Ca2MoSeO8 in I-4, tetragonal, under +5.4% shear between [110] and [001]
functional: PET-MAD-S 1.6 (machine-learned potential)
energy relative to the unstrained cell: 4.455 meV/atom
shear stress: 2.059 GPa

C11H7N in P21, monoclinic, biaxially strained by +0.75% in the (001) plane
functional: PET-MAD-S 1.6+D3(BJ) (machine-learned potential)
energy relative to the unstrained cell: 0.049 meV/atom
mean in-plane stress, positive in tension: 0.127 GPa

Co4Pd in I4/mmm, +0.75% biaxial strain in the (100) plane
functional: PET-OMat-S (machine-learned potential)
energy relative to the unstrained cell: 1.383 meV/atom
mean in-plane stress, positive in tension: 2.470 GPa

beta1-Cu3Al in Fm-3m, -0.5% uniaxial strain along [111]
functional: CHGNet 0.3.0 (machine-learned potential)
energy relative to the unstrained cell: 0.169 meV/atom
uniaxial stress, positive in tension: -0.907 GPa

LiAgIn2Se4 in I-4, tetragonal, +2% biaxial strain in (100), no Poisson relaxation
functional: PET-MAD-S 1.6 (machine-learned potential)
energy relative to the unstrained cell: 5.522 meV/atom
mean in-plane stress, positive in tension: 1.564 GPa

Sn6Ge5Si5 in P3m1, +1% biaxial strain in the (0001) plane
functional: GFN1-xTB (tight binding)
energy relative to the unstrained cell: 1.702 meV/atom
mean in-plane stress, positive in tension: 1.056 GPa

Zr2Mo3WO16 in P1, triclinic, biaxially strained by -1% in the (001) plane
functional: r²SCAN
energy relative to the unstrained cell: 1.951 meV/atom
mean in-plane stress, positive in tension: -2.124 GPa

coesite (SiO2), biaxially strained by -2% in the (100) plane
functional: non-SCC DFTB (tight binding)
energy relative to the unstrained cell: 4.852 meV/atom
mean in-plane stress, positive in tension: -3.581 GPa

In2TiF6 in P-3m1, trigonal, [1-100] axis strained uniaxially by +1.6%
functional: r²SCAN
energy relative to the unstrained cell: -0.160 meV/atom
uniaxial stress, positive in tension: -0.180 GPa

AgCu2GaTe4 in I-42m, tetragonal, biaxially strained by +1% in the (001) plane
functional: MACE-MPA-0 (machine-learned potential)
energy relative to the unstrained cell: 0.761 meV/atom
mean in-plane stress, positive in tension: 0.427 GPa

CsBrF6 in R-3m, -3% uniaxial strain along [0001]
functional: PET-MAD-S 1.6+D3(BJ) (machine-learned potential)
energy relative to the unstrained cell: 0.883 meV/atom
uniaxial stress, positive in tension: -0.543 GPa

ilmenite-type ZnSiO3 in R-3, +1% biaxial strain in the (10-10) plane
functional: PBEsol
energy relative to the unstrained cell: 1.748 meV/atom
mean in-plane stress, positive in tension: 3.288 GPa

Hf3ZrO8 in P-4m2, tetragonal, -3% biaxial strain in (001), no Poisson relaxation
functional: r²SCAN
remark: doubtful
energy relative to the unstrained cell: 43.90 meV/atom

CrPtPdNi in P2/m, monoclinic, biaxially strained by +0.8% in the (010) plane
functional: SevenNet-l3i5 (machine-learned potential)
energy relative to the unstrained cell: 1.659 meV/atom
mean in-plane stress, positive in tension: 2.453 GPa

HfSn4Se10 in P-3m1, trigonal, biaxially strained by +1.5% in the (0001) plane
functional: SevenNet-l3i5+D3(BJ) (machine-learned potential)
energy relative to the unstrained cell: 3.573 meV/atom
mean in-plane stress, positive in tension: 1.425 GPa

TiSn3S7Te in P3m1, trigonal, +2.4% [11-20] uniaxial strain, lateral dimensions fixed
functional: r2SCAN+rVV10
energy relative to the unstrained cell: 4.379 meV/atom
uniaxial stress, positive in tension: 2.660 GPa

Ca3W2N6 in I4/mmm, tetragonal, biaxially strained by +1% in the (001) plane
functional: PET-OMat-S (machine-learned potential)
energy relative to the unstrained cell: 1.619 meV/atom
mean in-plane stress, positive in tension: 2.726 GPa

Al2NP in R3m, rhombohedral, biaxially strained by +0.8% in the (10-10) plane
functional: rev-vdW-DF2
energy relative to the unstrained cell: 1.351 meV/atom
mean in-plane stress, positive in tension: 1.891 GPa

CoNiAl3 in Imm2, orthorhombic, +1% biaxial strain in (100), no Poisson relaxation
functional: PET-OMat-S (machine-learned potential)
energy relative to the unstrained cell: 2.403 meV/atom
mean in-plane stress, positive in tension: 2.797 GPa

KNbO3 in Amm2, orthorhombic, under +1.5% shear between [001] and [100]
functional: CHGNet 0.3.0 (machine-learned potential)
energy relative to the unstrained cell: 0.562 meV/atom
shear stress: 0.874 GPa

Ni2MnSb in Pm-3m, cubic, biaxially strained by -1.2% in the (001) plane
functional: MACE-MPA-0 (machine-learned potential)
energy relative to the unstrained cell: 1.233 meV/atom
mean in-plane stress, positive in tension: -1.131 GPa

MoRu5 in Cmmm, orthorhombic, +2% biaxial strain in (001), no Poisson relaxation
functional: PET-OMat-S (machine-learned potential)
energy relative to the unstrained cell: 20.55 meV/atom
mean in-plane stress, positive in tension: 11.17 GPa

CuAgAl2Te4 in P1, triclinic, biaxially strained by +1% in the (001) plane
functional: r²SCAN
energy relative to the unstrained cell: 1.507 meV/atom
mean in-plane stress, positive in tension: 0.854 GPa

NaAuC2 in P4/mmm, +2% biaxial strain in the (001) plane
functional: r²SCAN
energy relative to the unstrained cell: 2.433 meV/atom
mean in-plane stress, positive in tension: 1.027 GPa